DFT results

β-Si3N4 (space group P63/m), interstitial Fe, charge -2, spin 1, about Cs symmetry, nucleus: N with 4 Si at 1.80 to 1.89 Å, 2.78 Å from the atom with the most spin by DFT-HSE06 => isotropic ¹⁴N hyperfine coupling a -5.93 MHz, axial ¹⁴N hyperfine coupling b (A∥ = a + 2b) -0.91 MHz, net spin on the atom (in its Voronoi cell) -0.086 electrons, net s spin on the atom (in its PAW sphere) -0.005 electrons, net p spin on the atom (in its PAW sphere) -0.056 electrons
hexagonal gallium nitride, (Al_Ga–V_Ga) defect complex, charge -2, spin 1/2, about C1 symmetry, nucleus: N with 4 Ga at 1.95 to 1.97 Å, 2.97 Å from the atom with the most spin by DFT-HSE06 => isotropic ¹⁴N hyperfine coupling a 5.03 MHz, axial ¹⁴N hyperfine coupling b (A∥ = a + 2b) 1.96 MHz, quadrupole coupling eQVzz/h of ¹⁴N -0.08 MHz, net spin on the atom (in its Voronoi cell) 0.034 electrons, net s spin on the atom (in its PAW sphere) 0.002 electrons, net p spin on the atom (in its PAW sphere) 0.025 electrons